Simulation summary

Co2Pt6Cu5Ni3 (C2) | EAM (force field) (remark: doubtful: the cell and its end members may not have kept one structure) | enthalpy of mixing ΔH$_{mix}$ from the Imm2 end members CoPt$_3$Ni$_4$ and CoPt$_3$Cu$_4$ 0.273 meV per atom
CoPt$_3$Cu$_3$Ni (#5) | HSE (remark: doubtful: it includes the strain energy of another functional's geometry) | enthalpy of mixing ΔH$_{mix}$ from the Imm2 end members CoPt$_3$Ni$_4$ and CoPt$_3$Cu$_4$ 6.621 meV per atom